Simulation summary

Q: What does r2SCAN give for recoil-free γ-ray resonance absorption by ruthenium-99 in Pb3RuO7 in No. 65?
A: The Ru Mössbauer isomer shift with respect to ruthenium metal is -0.03 mm/s, the quadrupole coupling eQV_zz at the Ru site is -0.46 mm/s, the principal EFG component Vzz at the Ru site is -5.98 ×10²¹ V/m² and the EFG asymmetry parameter η at the Ru site is 0.14.

Q: What does r2SCAN give for recoil-free γ-ray resonance absorption by ruthenium-99 in LaRu2AlC in No. 63?
A: The Ru Mössbauer isomer shift with respect to ruthenium metal is -0.07 mm/s, the quadrupole coupling eQV_zz at the Ru site is 0.24 mm/s, the principal EFG component Vzz at the Ru site is 3.10 ×10²¹ V/m² and the EFG asymmetry parameter η at the Ru site is 0.84.

Task: estimate the r2SCAN result for recoil-free γ-ray resonance absorption by ruthenium-99 in YNbRu2 in No. 225.
Answer: Ru Mössbauer isomer shift with respect to ruthenium metal -0.09 mm/s and quadrupole coupling eQV_zz at the Ru site 0.00 mm/s

Task: estimate the r2SCAN result for recoil-free γ-ray resonance absorption by ruthenium-99 in Sr2RuZn6 in No. 164.
Answer: Ru Mössbauer isomer shift with respect to ruthenium metal -0.41 mm/s, quadrupole coupling eQV_zz at the Ru site 0.04 mm/s, principal EFG component Vzz at the Ru site 0.57 ×10²¹ V/m² and EFG asymmetry parameter η at the Ru site 0.00

Q: What does r2SCAN give for recoil-free γ-ray resonance absorption by ruthenium-99 in Ca4RuIr2 in No. 12?
A: The Ru Mössbauer isomer shift with respect to ruthenium metal is 0.23 mm/s, the quadrupole coupling eQV_zz at the Ru site is 0.77 mm/s, the principal EFG component Vzz at the Ru site is 9.94 ×10²¹ V/m² and the EFG asymmetry parameter η at the Ru site is 0.01.

Task: estimate the r2SCAN result for recoil-free γ-ray resonance absorption by ruthenium-99 in Zr3Ru2Ag in No. 123.
Answer: Ru Mössbauer isomer shift with respect to ruthenium metal 0.01 mm/s, quadrupole coupling eQV_zz at the Ru site -0.06 mm/s, principal EFG component Vzz at the Ru site -0.74 ×10²¹ V/m² and EFG asymmetry parameter η at the Ru site 0.00

Q: What does r2SCAN give for the 99Ru Mössbauer spectrum of LaRuGa4 in Cmcm?
A: The Ru Mössbauer isomer shift with respect to ruthenium metal is -0.33 mm/s, the quadrupole coupling eQV_zz at the Ru site is -0.37 mm/s, the principal EFG component Vzz at the Ru site is -4.83 ×10²¹ V/m² and the EFG asymmetry parameter η at the Ru site is 0.48.

Task: estimate the r2SCAN result for the 99Ru Mössbauer spectrum of HfRuB4 in Cmmm.
Answer: Ru Mössbauer isomer shift with respect to ruthenium metal -0.27 mm/s, quadrupole coupling eQV_zz at the Ru site 0.07 mm/s, principal EFG component Vzz at the Ru site 0.88 ×10²¹ V/m² and EFG asymmetry parameter η at the Ru site 0.61

Task: estimate the r2SCAN result for recoil-free γ-ray resonance absorption by ruthenium-99 in Sr2RuNbO6 in No. 87.
Answer: Ru Mössbauer isomer shift with respect to ruthenium metal -0.51 mm/s, quadrupole coupling eQV_zz at the Ru site -0.39 mm/s, principal EFG component Vzz at the Ru site -5.04 ×10²¹ V/m² and EFG asymmetry parameter η at the Ru site 0.00

Task: estimate the r2SCAN result for the 99Ru Mössbauer spectrum of Ru2ZnSi2 in P4/mbm.
Answer: Ru Mössbauer isomer shift with respect to ruthenium metal -0.39 mm/s, quadrupole coupling eQV_zz at the Ru site 0.26 mm/s, principal EFG component Vzz at the Ru site 3.40 ×10²¹ V/m² and EFG asymmetry parameter η at the Ru site 0.95

Task: estimate the r2SCAN result for the 99Ru Mössbauer spectrum of MgHfRuRh in F-43m.
Answer: Ru Mössbauer isomer shift with respect to ruthenium metal -0.29 mm/s and quadrupole coupling eQV_zz at the Ru site 0.00 mm/s

Task: estimate the r2SCAN result for recoil-free γ-ray resonance absorption by ruthenium-99 in V3NiRu4 in No. 139.
Answer: Ru Mössbauer isomer shift with respect to ruthenium metal 0.02 mm/s, quadrupole coupling eQV_zz at the Ru site 0.22 mm/s, principal EFG component Vzz at the Ru site 2.84 ×10²¹ V/m² and EFG asymmetry parameter η at the Ru site 0.41